First-principles data

Q: What does LAK on r2SCAN geometries give for a Ga atom (bonded to 5 O; 3.29 Å from the defect) at interstitial H (charge +1; as a hydroxyl; nearest metals Zn at 2.6 Å, In at 2.6 Å, In at 2.7 Å, Ga at 3.3 Å and Ga at 3.6 Å) in low-density a-InGaZnO₄ model with ρ = 4.75 g·cm⁻³ (remark: such values missed their lab check; a learned potential made the glass; includes a lasting rearrangement of the glass)?
A: The ⁷¹Ga C_Q is 16.6 MHz.